| Crystal | Symmetry | Case | Functional | Remark | Result |
|---|---|---|---|---|---|
| H atom at an interstitial site inside a suspended 2H-MoTe$_{2}$ monolayer | - | - | HSE06 | such sites, shapes and spins missed their lab check | distance from the H atom to its nearest neighbour, Mo (charge -1) 1.82 Å; Bader charge of the H atom (charge -1) -0.32 e |
| beta-moly disilicide | P6$_{2}$22, #180 | H atom occupying a Si lattice site ($\mathrm{H_{Si}}$) | HSE06 | this charge state isn't settled | distance from the H atom to its nearest neighbour, Mo (charge -3) 1.88 Å; displacement of the H atom from the lattice site (charge -3) 1.11 Å |